Computed values

Q: What does HSE06 give for the Si_Zr–F_O complex in m-ZrO₂ (charge 0, spin 1/2, on the O site with 4 Zr at a mean 2.21 Å, about C1 symmetry, nucleus: Zr with 7 O at 2.05 to 2.28 Å, 3.43 Å from the atom with the most spin) (remark: this charge is never the stable one; the isotropic part is numerically unsure by about 3 MHz; the isotropic part lacks core polarization)?
A: The isotropic ⁹¹Zr HFCC is -7.83 MHz.

Task: estimate the PBEsol on HSE06 geometries result for the point defect Pt_Hf in hafnium zirconium oxide HfZrO₄ (space group Pc, no. 7) (polar orthorhombic phase, Hf and Zr in alternate (001) planes, charge -3, spin 1/2, about C1 symmetry, nucleus: Zr with 7 O at 2.02 to 2.33 Å and 1 Pt at 2.77 Å, 2.77 Å from the atom with the most spin) (remark: hardly checked against measurements for such a metal; this charge is never the stable one; the isotropic part is numerically unsure by about 3 MHz; the isotropic part lacks core polarization).
Answer: isotropic ⁹¹Zr HFCC 3.29 MHz